Compound, Space group, System, Theory, Remark, Result
HgGeF6, R-3, -, PBE0, -, lowest optical phonon at the zone centre (negative if imaginary) 86.88 cm⁻¹
BaCdAu2Zn, F222, -, DFT (r2SCAN), without LO-TO splitting, top optical phonon 130 cm⁻¹
TiIr2Ga, #123, -, DFT-PBEsol, -, energy of formation -0.69 eV per atom
GePb2Si2C4Sn, #1, -, hybrid DFT (HSE06), -, hole mass (harmonic mean over directions) 0.199 m_e
TaCo2Al2, #69, -, DFT (r2SCAN), -, volume 13.5 Å³ per atom
Ta2Mo, #123, -, r2SCAN+SOC, -, density of states within about 0.4 eV of the Fermi level 0.922 states/eV per atom
CdZn4Te5, #160, -, TPSS, -, theoretical smallest direct gap 1.099 eV
CuSbS, #31, -, DFT (r2SCAN), -, "density of states within about 0.2 eV of the Fermi level 0.330 states/eV per atom; Drude plasma energy (mean over directions) 4.140 eV; resistivity times mean free path, ρλ (mean over directions) 19.04 10⁻¹⁶ Ω m²"
NbIrSi, F-43m, on the lattice of NbIrGe, PBE0+SOC, without LO-TO splitting, top optical phonon 279 cm⁻¹
GeC, P42/mnm, on the lattice of SiC, hybrid DFT (HSE06), -, theoretical band gap 2.91 eV
BiSbSTeSe, #8, +1% (100) biaxial strain, r2SCAN+D3(BJ), -, "energy relative to the unstrained cell 1.340 meV/atom; mean in-plane stress, positive in tension 0.714 GPa"
Sn6Si3Ge, #160, -, DFT (LDA), -, volume 27.5 Å³ per atom